Simulation summary

alpha-quartz SiO2 (P3221), Re on Si's site, charge +2, spin 1/2, about C2 symmetry, nucleus: O with 1 Si at 1.73 Å and 1 Re at 1.77 Å, 1.77 Å from the atom with the most spin, mean of 2 alike | HSE06 hybrid DFT | principal component of A(¹⁷O) with the smallest absolute value: 10.7 MHz | ¹⁷O A-tensor eigenvalue of intermediate magnitude: 12.6 MHz | ¹⁷O A-tensor eigenvalue of largest magnitude: -43.3 MHz | A_iso^core(¹⁷O): 12.6 MHz